Computed values

1. Cd6S4TeSe [C2]: HSE03 (remark: doubtful: it includes the strain energy of another functional's geometry) mixing energy relative to Cd3S2Se and Cd3S2Te in the C2/c structure 2.074 meV/atom